Simulation summary

Sc$_{6}$PtCu$_{2}$ (space group No. 71) by DFT (r2SCAN) => average Bader charge of Sc 1.15 e, average Bader charge of Pt -3.23 e, average Bader charge of Cu -1.83 e
Cs$_{2}$TmTe$_{3}$O$_{12}$ (space group No. 166) by hybrid DFT (HSE06) (remark: 4f levels left out) => calculated band gap in one spin channel 3.69 eV